DFT results

Ag2CuSn in P21/m, (100) surface, 14.6 Å film by PW91 → electronic density of states near the Fermi level (within about 0.2 eV) 0.296 states/eV per atom